Simulation summary

rutile SnO2, Sn vacancy defect (v_Sn), charge -3, spin 1/2, about C1 symmetry, nucleus: Sn with 6 O at 1.94 to 2.10 Å, 4.74 Å from the atom with the most spin by HSE (remark: the isotropic part lacks core polarization) → isotropic ¹¹⁹Sn hyperfine coupling a 12.5 MHz, axial ¹¹⁹Sn hyperfine coupling b (A∥ = a + 2b) -1.06 MHz
wurtzite Ga0.75Sc0.25N with compensating vacancies on 4.17% of the cation sites and compensating vacancies on 4.17% of the N sites, stress-free, one quasi-random Ga34Sc12N46 cell by GGA-PBEsol (remark: not checked against measurements) → electromechanical coupling kt² 2.2 %
gas-phase dissociative electron attachment e⁻ + RuEt → Ru⁻ + C2H5 by r2SCAN-D4//ωB97X-D3(BJ) (remark: not checked against measurements; a species has a lower, rearranged form; an atom's spin-orbit lowering may be too small) → thermochemical threshold energy at 0 K 1.25 eV
the gas-phase dissociative electron attachment e⁻ + Ti(SH)4 → Ti(SH)3⁻ + SH by CCSD(T)//ωB97X-D3(BJ) (remark: not checked against measurements; a large triples correction) → thermochemical threshold energy at 0 K 1.49 eV
a 2-atom Ag cluster on bare Ge(100), with buckled dimers (p(2×2)), lowest form found, unreacted with the surface by HSE06+D3(BJ)//r2SCAN+rVV10 (remark: the same calculation in r2SCAN+rVV10 missed its lab check) → binding energy per atom against free atoms (positive if bound) 2.37 eV
gas-phase dissociative ionization e⁻ + iPrNH2 → NHiPr + H⁺ + 2 e⁻, parent molecule: isopropylamine by B2GP-PLYP-D3(BJ)//ωB97X-D3(BJ) (remark: this method's mean absolute error is over its lab check's limit) → thermochemical threshold energy at 0 K 17.74 eV
clean Co(0001), surface Co atom (bonded to 9 Co, and to C of the adsorbate; 0.2 Å above the adsorbate-free surface's top heavy atom; one of 2 alike) beside reacted W(CO)6 (split into C5O5W (on Co) and CO (on Co)), adsorbate coverage of 1.19 per nm² by r2SCAN ΔSCF on r2SCAN+rVV10 geometries (remark: its lab check passed, but had no case like this; its calibration, in a metal, may not carry over; other products may be lower; about the mean of a spin-split line) → core-level Co 2p3/2 binding energy (from the Fermi level, calibrated to one measured line) 778.21 eV
the gas-phase dissociation BMe(OEt)⁻ → B(OEt)⁻ (as loosely held pieces) + CH3 by ωB97M-V//ωB97X-D3(BJ) (remark: not checked against measurements) → dissociation energy at 0 K 1.68 eV
Cu adatom on Ir(111) by transition-state theory on PBEsol with r2SCAN+rVV10's prefactor (remark: the same calculation in r2SCAN+rVV10 missed its lab check on barriers; only a scale, as the barrier is under 3 kT) → rate per path of hopping in the easiest direction (400 °C) 1.4e+11 s⁻¹
clean W(110), WOCl4 adsorbed on a full inhibitor layer of butanethiol (bound by BuSH → C4H9* + S* + ½ H2; 2.7 per nm²), slab cell with a surface area of 1.48 nm² by transition-state theory on rev-vdW-DF2//r2SCAN+rVV10 (remark: not checked against measurements; each molecule is taken to wait as the bound ion; the adsorbed precursor is ionized, so this holds only at about one per cell; with estimated vibrations) → Arrhenius activation energy of molecular desorption (400 °C) 1.22 eV, log10 of the rate constant of molecular desorption in s⁻¹ (250 °C) 4.9, log10 of the rate constant of molecular desorption in s⁻¹ (400 °C) 7.6, log10 of the rate constant of molecular desorption in s⁻¹ (550 °C) 9.2
gas-phase dissociative ionization e⁻ + GaEt2Cl → GaEt2⁺ + Cl + 2 e⁻ by ωB97M-V//ωB97X-D3(BJ) (remark: not checked against measurements) → thermochemical threshold energy at 0 K 10.49 eV
self-trapped holes (a peroxide at charge +2) in amorphous In-Ga-Zn oxide (In:Ga:Zn = 3:1:2), on atoms within a few Å of an O site at the top of the valence band, originally bonded to Zn at 1.97 Å, Zn at 1.99 Å, In at 2.09 Å, Zn at 2.17 Å by r²SCAN (remark: a learned potential made the glass; not checked against measurements, and a related check on crystals missed; one site in one model; the holes would rather be in the valence band) → transition level below conduction band (+2/0) 1.30 eV, transition level above valence band (+2/0) -0.08 eV
α-quartz SiO2, Zr-on-Si substitution paired with a H interstitial (Zr_Si–H_i), charge 0, spin 1/2, about C1 symmetry, nucleus: O with 2 Si at 1.61 to 1.62 Å, 3.36 Å from the atom with the most spin by HSE (remark: this charge is never the stable one) → principal ¹⁷O hyperfine value (smallest in size) -14.9 MHz, principal ¹⁷O hyperfine value (middle in size) -14.9 MHz, principal ¹⁷O hyperfine value (largest in size) -18.8 MHz, core-polarization part of the isotropic ¹⁷O hyperfine coupling 0.55 MHz
O vacancy at the 180° domain wall on (110) in polar orthorhombic (Pca2₁) Hf0.5Zr0.5O2, with the tetragonal pattern reversed and the polar layers in register, cations ordered in planes that alternate along c, charge +2, defect at (0.25, 0.75, 0.25) of the non-polar parent's cell, 3-fold O site, one defect per 74 Å² of wall, wall moving with oxygen crossing the cation plane by LDA on r2SCAN+rVV10 geometries (remark: not checked against measurements; depends on the cell's width; a lower path may be missing; uncorrected for its images' field, which can attract the wall) → barrier for the wall to step through the defect (easier direction) 0.265 eV, barrier for the wall to step through the defect (harder direction) 1.066 eV, highest overall climb for the wall to pass the defect (easier direction) 1.003 eV, highest overall climb for the wall to pass the defect (harder direction) 1.066 eV
bare (10-10) surface of GaN, etch step COF2(g) → COF (on 1 Ga and 1 N) + F (on 1 Ga) (COF2 breaking its C-F bond), 0.99 nm² slab model by rev-vdW-DF2//r2SCAN+rVV10 (remark: not checked against measurements; a barrierless path may exist; the path starts from an adduct; the saddle covers only a later part of the step; the saddle covers only part of the step) → reverse barrier 1.83 eV
gaseous Se(NCO)2 by PBE0-D3(BJ) → dipole moment 1.74 D, HOMO energy -7.04 eV, computed HOMO-LUMO gap 5.04 eV, zero-point energy 69.3 kJ/mol, standard entropy at 298 K 376 J/(mol K), harmonic wavenumber of the strongest infrared band 2290 cm-1
[Co(NH3)5(H2O)]³⁺(aq) ⇌ [Co(NH3)5(OH)]²⁺(aq) + H⁺(aq) by ωB97M-V/C-PCM//B3LYP-D4 with no outer waters and a literature proton hydration energy (remark: the same calculation in ωB97M-V/SMD missed its lab check) → pKa at 25 °C -1.4
β-Si3N4 (space group P63/m), B on Si's site next to interstitial H, net spin 1 μB at charge -1 and 0 μB at charge -2, in a metastable form at charge -1 by DD-r2SCAN (remark: it has rearranged away from the named sites; one charge is never the lowest (negative U); the pair isn't bound at some charges; such values missed their lab check) → emission width at 0 K (electron capture at charge -1) 0.71 eV, emission width at 0 K (hole capture at charge -2) 0.68 eV
InGaZnO4 in the amorphous phase, O atom (neighbours Ga at 1.90 Å (which has 3 O), Ga at 1.94 Å (5 O), Ga at 1.97 Å (4 O); 1.97 Å from the defect) at an O vacancy (charge +1; the missing O was bonded to 2 Ga and 1 Zn; nearest metals Ga at 1.1 Å, Zn at 2.1 Å, Ga at 2.8 Å, Ga at 3.0 Å and Ga at 3.2 Å) by HSE06 on r2SCAN geometries (remark: not checked against measurements; a learned potential made the glass; this form is never the stable one in HSE06) → isotropic ¹⁷O hyperfine coupling -57.1 MHz, principal ¹⁷O hyperfine value (smallest in size) -42.8 MHz, principal ¹⁷O hyperfine value (middle in size) -43.7 MHz, principal ¹⁷O hyperfine value (largest in size) -84.8 MHz
auricupride (AuCu3) by r2SCAN + Boltzmann transport (remark: this method missed its lab check) → phonon-limited resistivity at 295 K 3.09 μΩ cm, phonon-limited resistivity at 373 K 3.95 μΩ cm, phonon-limited resistivity at 673 K 7.17 μΩ cm
magnesium-doped tetragonal Hf0.5Zr0.5O2 (space group P42/nmc) with Mg on 6.25% of its cation sites and compensating vacancies on 3.12% of its O sites, Hf15Zr15Mg2O62 SQS supercell, one configuration, matched to the polar phase's (111) plane at 0% biaxial strain, own lowest-energy orientation by r²SCAN (remark: not checked against measurements; the tetragonal cell is distorted, and is tetragonal only on average) → mean optical permittivity 4.75
gaseous MoFCl5⁺, doublet, cation of: pentachlorofluoromolybdenum by ωB97X-D3(BJ) → Hirshfeld charge on the Mo atom 0.81 e, Hirshfeld charge on the F atom -0.15 e, least positive Hirshfeld charge on one Cl atom 0.03 e, most positive Hirshfeld charge on one Cl atom 0.08 e, Hirshfeld spin population on the Mo atom 0.01, Hirshfeld spin population on the F atom 0.00
reaction IF2(g) → IF(g) + F(g) by B2GP-PLYP-D3(BJ)//ωB97X-D3(BJ) (remark: not checked against measurements) → bond dissociation energy at 0 K 2.06 eV
rock-salt HfN, monocrystalline, zero surface specularity, mean over crystallographic orientations by RPBE + a Boltzmann size-effect model (remark: not checked against measurements; its bulk resistivity comes from a calculation that missed its lab check; the phonons aren't converged) → thin-film resistivity at 295 K (5 nm thick) 20.5 μΩ cm, thin-film resistivity at 295 K (10 nm thick) 17.1 μΩ cm, thin-film resistivity at 295 K (20 nm thick) 15.4 μΩ cm, thin-film resistivity at 295 K (50 nm thick) 14.5 μΩ cm
wurtzite AlN (space group P63mc), interstitial W, with the pure elements as reservoirs by HSE (remark: a lower state may be missing; a hybrid suits this metal reservoir poorly; not checked against measurements) → formation energy with Fermi level in mid gap 10.34 eV, most stable charge with Fermi level in mid gap 2 e, formation energy with Fermi level at valence band top (charge +3) 2.60 eV, formation energy with Fermi level at valence band top (charge +2) 4.74 eV, formation energy with Fermi level at valence band top (charge +1) 7.70 eV, formation energy with Fermi level at valence band top (charge 0) 11.51 eV
reaction in water of the OH⁻ anion with the silicon nitride model compound Si(NH2)2(OH)-NH2 to break the Si–N bond, extra explicit waters: 3, etchant: 1 M, mechanism: associative by ωB97M-V/C-PCM//B3LYP-D4 (remark: this method missed its lab check; ωB97M-V's Si-N barriers are far below those from measured etch rates) → Gibbs energy barrier at 25 °C (largest rise from the reactants or any minimum reached first) 71.1 kJ/mol, log10 of the Eyring rate per bond in s⁻¹ (25 °C, 1 mol/L of etchant) 0.3
amorphous oxide of In and Zn in the atomic ratio 1:5, Zn atom (bonded to 4 O; 3.73 Å from the defect) at an O vacancy holding one H (charge -1; as H on metal; the missing O was bonded to 4 Zn; nearest metals Zn at 1.8 Å, Zn at 1.9 Å, Zn at 2.1 Å, Zn at 2.7 Å and Zn at 3.1 Å) by HSE06 on r2SCAN geometries (remark: such values missed their lab check; a learned potential made the glass; it may ionize in a larger cell; metals trap two of the electrons, and in HSE06 such forms are almost never as stable as charge +1) → quadrupole coupling C_Q of ⁶⁷Zn 12.5 MHz
Hf–N bond cleavage in Hf(OH)3-NHHf(OH)3 (a cluster model of an oxidized hafnium nitride surface) by H3PO4 in aqueous solution, 1 M etchant, 3 more waters treated explicitly, bond from the metal to the incoming group forms first by ωB97M-V/SMD//B3LYP-D4 (remark: this method missed its lab check; no saddle was found, so a constrained structure stands in for it; includes the metal's uptake of water; the metal may hold too few waters; forms with a further bridge, which can be much lower, were left out) → Gibbs energy of the second transition state relative to the separated reactants (Hf-N breaks, 25 °C) -136.0 kJ/mol
sapphire (Al2O3), Ga interstitial (Ga_i), ground-state configuration along the migration path by GGA-PBEsol (remark: a rival form or path lies close; not checked against measurements) → lowest principal value of the elastic dipole (positive if it expands the crystal) (charge +3, Fermi level at the valence band top) 9.3 eV, middle principal value of the elastic dipole (positive if it expands the crystal) (charge +3, Fermi level at the valence band top) 10.9 eV, highest principal value of the elastic dipole (positive if it expands the crystal) (charge +3, Fermi level at the valence band top) 48.6 eV
wurtzite Al0.75Sc0.25N:Zr with 12.5% cation-site substitution and 4.17% of cation sites vacant for charge compensation, cell and ions relaxed to zero stress, single Al28Sc12Zr6N48 SQS cell by HSE (remark: the same calculation in r2SCAN+rVV10 missed its lab check) → optical permittivity perpendicular to c 5.01, optical permittivity along c 5.24
gas-phase ion-pair dissociation e⁻ + InClI2 → InClI⁺ + I⁻ + e⁻ by r2SCAN-D4//ωB97X-D3(BJ) (remark: not checked against measurements) → thermochemical threshold energy at 0 K 7.35 eV
AlNi (space group Pm-3m), Cu substituting for Al at the (110) antiphase boundary, displacement vector 1/2[1-11], after lateral displacement from the ideal structure by PBEsol on r2SCAN geometries (remark: not checked against measurements) → segregation energy (on the site nearest the fault plane, negative if bound) -0.122 eV